| crystal | case | method | remark | average bond length of O [Å] |
|---|---|---|---|---|
| P42/nmc tetragonal HfO2 containing 6.25% aluminum and 6.25% niobium on the metal sites | clamped to the polar phase's (001) plane at 0% biaxial strain, in its own lowest orientation, one quasi-random Hf28Al2Nb2O64 cell | r2SCAN+rVV10 | the tetragonal cell is distorted, and is tetragonal only on average | 2.081 |